| crystal | system | method | remark | monolayer thickness (top atom of the uncoated surface to top atom of the molecules, excluding H) [Å] |
|---|---|---|---|---|
| Cu(110) (clean surface) | ordered monolayer of the phosphonic acid C8H19O3P (R-PO(OH)2 → RPO3H* + ½ H2, R = octyl), 3.72 × 10¹⁴ molecules/cm², 1 per cell | rev-vdW-DF2 | this kind of calculation missed its lab check | 9.5 |